Simulation summary

Compound & Symmetry & Case & Functional & Remark & Result \\
\hline
Y2Se3 & C2/m & - & r²SCAN & - & V/N 29.0 A^3/atom \\
Co2FeSi & Fm-3m & (110) surface & r²SCAN & on (110), next to Co and Fe & r2SCAN energy of H2O fragments coadsorbed on neighboring sites -1.31 eV \\
Ba8Bi3SbSe2 & C2 & - & r²SCAN & - & bulk modulus K 26 GPa \\
Cs2H & P-3m1 & - & r²SCAN+rVV10 & - & ΔEf -0.12 eV atom⁻¹ \\
Ra3GaN3 & Cmcm & - & r²SCAN & - & calculated minimum direct energy gap 0.66 eV \\
BaWSe4 & Pnma & - & HSE & - & ΔEf -0.93 eV atom⁻¹ \\
Ni8Cu3ZnGa2Ge5 & Amm2 & (001) surface & r²SCAN & - & r2SCAN E_ads(H2, molecular) -0.34 eV \\
Ag2GeTe3 & Cc & - & r²SCAN+rVV10 & - & volumetric mass density 6.46 g/cc; formation energy ΔEcp relative to the most competing phases 4 meV atom⁻¹; E_coh per atom 3.05 eV atom⁻¹ \\
W2NiRh2Ir3 & Amm2 & (001) surface, spin-unpolarized & r²SCAN & - & surface formation energy 2.60 J m-2 \\
LaCu15Zn8BeGe7S32 & P1 & - & B3LYP & - & volumetric mass density 4.07 g/cc; formation energy ΔEcp relative to the most competing phases 37 meV atom⁻¹ \\
MnCoB2 & Amm2 & (001) surface & r²SCAN & - & surface formation energy 2.23 J m-2 \\
Cu5Sn4 & Pmm2 & - & r²SCAN & - & shear modulus 35 GPa; Young's modulus 93 GPa \\
LiZnGa3As4 & P-42m & - & HSEsol & - & V/N 20.5 A^3/atom \\
orthorhombic LaLuO3 & - & - & r²SCAN & - & bulk modulus K 155 GPa \\
In17TaSb6S36 & Pm & - & HSEsol & - & magnetic moment per atom 0.00 μ_B/atom \\
Sc2Zr3C2O4 & P-3m1 & (0001) surface & r²SCAN & - & electron work function 3.42 eV \\
CsBa2AlO4 & P213 & - & r²SCAN & - & magnetic moment per atom 0.00 μ_B/atom \\
Hf3TaOs2N & Fd-3m & (111) surface & r²SCAN & - & surface formation energy 2.65 J m-2 \\
HfCu4Si2 & P42/mnm & - & r²SCAN & - & magnetic moment per atom 0.00 μ_B/atom \\
CaTe2O5 & P42/nbc & - & r²SCAN & - & bulk modulus K 47 GPa \\
TlTe2 & I4/mcm & (101) surface & r²SCAN & - & surface formation energy 0.16 J m-2 \\
KCd2AlO4 & I-42m & - & r²SCAN & - & volumetric mass density 5.10 g/cc; formation energy ΔEcp relative to the most competing phases 72 meV atom⁻¹; E_coh per atom 4.20 eV atom⁻¹ \\
Hf3Mo9N16 & P2/m & - & r²SCAN & - & ΔEf -0.94 eV atom⁻¹ \\
Na3Ge5SbO14 & P321 & (11-21) surface & r²SCAN & may be polar & surface formation energy 1.20 J m-2 \\
Zr3Co11Cd2B2 & R-3m & - & r²SCAN & - & volumetric mass density 8.54 g/cc; formation energy ΔEcp relative to the most competing phases 78 meV atom⁻¹; E_coh per atom 4.85 eV atom⁻¹; electronic DOS g(EF) 0.67 per eV per atom \\
sulphotsumoite (Bi3Te2S) & - & - & r²SCAN+rVV10 & - & bulk modulus K 33 GPa \\
Ra2InSb2F & P42/mcm & - & r²SCAN+rVV10 & - & formation energy ΔEcp relative to the most competing phases -21 meV atom⁻¹ \\
TaSe3 & P21/m & - & r²SCAN+rVV10 & - & bulk modulus K 46 GPa \\
ordered MgTe0.25Se0.75 & R-3m & - & r²SCAN & - & calculated band gap 0.92 eV \\
Li3Mg2Zn7In3Se2S13 & P1 & (13-1) surface & r²SCAN & - & surface formation energy 0.58 J m-2 \\
Gd3NTe3 & P21/c & - & r²SCAN+rVV10 & - & ΔEf -1.74 eV atom⁻¹ \\
NaBa2AlO4 & Cmc21 & - & HSE & - & calculated band gap 4.41 eV \\